Calculated properties

Formula	Space group	Functional	net magnetic moment μ [μ_B/atom]
Tl2CaMnCl6	R-3, no. 148	r²SCAN+U+rVV10	0.00
Co2P5O16	P2/c	r²SCAN+U	0.04
Cs2NaNbI6	Fm-3m, no. 225	r²SCAN+rVV10	0.00
Eu2Pd3Si	R-3m, no. 166	r²SCAN	2.38
K2CuRh3F12	C2/m, no. 12	r²SCAN	0.00
Y2Cu2Zn	Immm, no. 71	r²SCAN	0.07
wurtzite-stannite Cu2MnGeSe4	-	r²SCAN	0.00
Ti12PtAl3	P4/mmm, no. 123	r²SCAN	0.00
Y3ScZn2	Pmc2_1, no. 26	r²SCAN	0.00
LaAm3N4	Cmmm, no. 65	r²SCAN	2.25
Zr2TaFe8Al	R3m, no. 160	r²SCAN	1.27
ScHf3Fe8	R3m, no. 160	r²SCAN	1.20